formula	space group	system	method	remark	result
AlN	P63mc	Co substituting for Al at an a-type threading edge dislocation (TED), Burgers vector 1/3⟨11-20⟩, line along [0001], glide plane (1-100), core structure: 4 ring, one defect per 10.0 Å of line	HSE06 on r2SCAN geometries	not checked against measurements	ε(-1/-2) − E_VBM in the bulk 5.55 eV
SiC	P63mc	substitutional Mg on the Si site at the C core of the basal 90° Shockley partial dislocation, 4H polytype, Burgers vector 1/3⟨1-100⟩, line along ⟨11-20⟩, glide plane (0001), core structure: glide set, with the single-period reconstruction, one defect per 12.3 Å of line	r2SCAN meta-GGA	not checked against measurements	ε(0/-1) − E_VBM,bulk at the core 1.03 eV; ε(-1/-2) − E_VBM,bulk at the core 1.24 eV; ε(+1/0) − E_VBM in the bulk 0.06 eV; ε(0/-1) − E_VBM in the bulk 0.43 eV; ε(-1/-2) − E_VBM in the bulk 0.89 eV